With r2SCAN+rVV10, we obtain for the reaction OH(surface) + HBr(g) → Br(surface) + H2O(g) on hydroxylated (0001) surface of α-Al₂O₃ (15.3 bridging OH per nm²) after OH-to-Br exchange of 10.2 per nm² (1.37 nm² supercell) (remark: not checked against measurements; a rebuilt layer, which a real surface needn't reach) an integral reaction energy at this coverage, averaged from zero coverage of 0.49 eV and an average reaction energy from 5.1 per nm² to this coverage of 0.53 eV.

Calculations on a surface Ta atom (bonded to H and 3 N; level with the adsorbate-free surface's top heavy atom; one of 2 alike) beside reacted EtSH (split into C2H5 (on Ta), S (on Ta) and H (on Ta)) on bare θ-TaN(0001), ending in Ta (surface coverage 1.12 nm⁻²) with RPBE ΔSCF on r2SCAN+rVV10 geometries (remark: its lab check passed, but had no case like this; the surface is metastable, as it has a lower form; its calibration, in a metal, may not carry over; other products may be lower) yield a Ta 4f7/2 core-level binding energy relative to EF (calibrated against one experimental peak) of 22.67 eV.